First-principles data

Calculations on the gas-phase reaction Bi(OH)2 → Bi(OH) + OH with PBE0-D3(BJ) yield a Bi-O bond length to the leaving ligand in the reactant of 2.065 Å, a total WMBO to the leaving ligand of 0.81, a k_rel (relaxed force constant) of the bond undergoing dissociation of 268 N/m, a q_Bader(LG), reactant (LG = leaving group) of -0.60 e and a D_e to unrelaxed fragments of 310 kJ/mol.
Calculations on the gas-phase reaction BiMe2(OSiMe3) → BiMe2 + OSiMe3 with PBE0-D3(BJ) yield a Bi-O bond length to the leaving ligand in the reactant of 2.076 Å, a total WMBO to the leaving ligand of 0.70, a k_rel (relaxed force constant) of the bond undergoing dissociation of 254 N/m, a q_Bader(LG), reactant (LG = leaving group) of -0.64 e and a D_e to unrelaxed fragments of 333 kJ/mol.